DFT results

AlIn₃S₄ [Pm3̄m, #221]
functional: hybrid DFT (HSE06)
lowest optical phonon frequency at Γ (imaginary shown as negative): -127.4 cm⁻¹

LaScN₂ [R3m, #160]
functional: PET-MAD-S 1.6 (machine-learned potential)
ΔHf: -1.77 eV atom⁻¹

In₄Al₂NSbAs₄ [Pm, #6], +1.5% uniaxial strain along [100], other dimensions held
functional: DFT (r2SCAN)
⟨dNN⟩: 2.435 Å
shortest N–X distance (X in the first shell): 2.185 Å
longest N–X distance (X = first-shell neighbor): 2.346 Å

CuInPbTe₃Se [P1, #1]
functional: PET-OMAD-S (machine-learned potential)
ΔHf: -0.14 eV atom⁻¹

indium tantalate [Cmmm, #65], -1% uniaxial strain along [100]
functional: DD-RSH-CAM
calculated VBM–CBM gap: 5.10 eV

ZnHOF [Cm, #8]
functional: DFT (r2SCAN)
static dielectric constant κ: 6.9

In₃SbSe₂ [I4/mmm, #139], +1.6% uniaxial strain along [110]
functional: DFT (PBEsol)
electronic DOS in a window of about ±0.2 eV centered on the Fermi energy: 0.330 states/eV per atom
strain-induced change in total energy: 1.677 meV per atom
applied uniaxial stress (σ > 0 for tension): 1.306 GPa

HfWTiN₃ [P3̄m1, #164]
functional: PET-OMAD-S (machine-learned potential)
lowest optical phonon frequency at Γ (imaginary shown as negative): -46.85 cm⁻¹